Simulation summary

1. Pt3Ir4Hf4Sc3Sb7 (space group Imm2): r2SCAN with the gap of HSE06, with independent particles 365 nm k value of the film 2.43, n (film, λ = 365 nm) 4.12
2. MoRhO4 (space group Cmmm): r2SCAN+U, with independent particles 365 nm k value of the film 1.30, n (film, λ = 365 nm) 2.61
3. BiDySbAsSe6 (space group P21/m): r2SCAN with the gap of HSE06, with independent particles 365 nm k value of the film 2.60, n (film, λ = 365 nm) 3.72
4. Nb2TaCoO5 (space group Amm2): r2SCAN+U, with independent particles 365 nm k value of the film 1.58, n (film, λ = 365 nm) 2.30
5. Pd3CuO4 (space group Pmna): r2SCAN+U with the gap of HSE06, with independent particles 365 nm k value of the film 1.00, n (film, λ = 365 nm) 3.67
6. Os3Sc2Si (space group P63/mmc): r2SCAN, with independent particles 365 nm k value of the film 2.88, n (film, λ = 365 nm) 2.64
7. SnBi2S4 (space group Pnma): r2SCAN with the gap of HSE06, with independent particles 365 nm k value of the film 2.44, n (film, λ = 365 nm) 4.08
8. CuScGe (space group F-43m): r2SCAN, with independent particles 365 nm k value of the film 2.51, n (film, λ = 365 nm) 3.10
9. Cu2La2O5 (space group Pbam): r2SCAN+U with the gap of HSE06, with independent particles 365 nm k value of the film 0.40, n (film, λ = 365 nm) 3.07
10. BiSiTe3 (space group R-3): r2SCAN with the gap of HSE06, with independent particles 365 nm k value of the film 3.75, n (film, λ = 365 nm) 3.20
11. NiPt3O6 (space group Pbam): r2SCAN+U with the gap of HSE06, with independent particles 365 nm k value of the film 1.29, n (film, λ = 365 nm) 3.47
12. Ir3ScB (space group P4/mbm): r2SCAN, with independent particles 365 nm k value of the film 2.96, n (film, λ = 365 nm) 2.80
13. Pt3Se4 (space group R-3m): r2SCAN+D4, with independent particles 365 nm k value of the film 2.42, n (film, λ = 365 nm) 1.79
14. MoNbTaSi6 (space group P2): r2SCAN, with independent particles 365 nm k value of the film 2.54, n (film, λ = 365 nm) 3.96
15. RuZr6Si2 (space group P-62m): r2SCAN, with independent particles 365 nm k value of the film 2.75, n (film, λ = 365 nm) 2.62
16. inverse perovskite InTi3N: r2SCAN, with independent particles 365 nm k value of the film 2.52, n (film, λ = 365 nm) 2.20